Calculated properties

Crystal; Space group; measured; Functional; Result
Sn4Ge8Se3STe8; P3m1; -; PET-MAD-S 1.6 (machine-learned potential); average volume per atom 28.1 A^3/atom
SrNi2Ge2; I4/mmm; band gap = 0 eV (ThCr2Si2 type, a metal, no gap); DFT (PBEsol); theoretical bandgap energy 0.00 eV